According to HSE06+D3(BJ), a neutral missing tungsten atom (site 1 of 2) in NbW2MoS8 (Pmm2, orthorhombic) (calculated in a cell of 24 atoms) has a density of states within about 0.4 eV of the Fermi level of 0.344 states/eV per atom.

According to DFT-HSE06, niobium monoselenide (P-6m2, hexagonal) has a density of states within about 0.4 eV of the Fermi level of 0.508 states/eV per atom.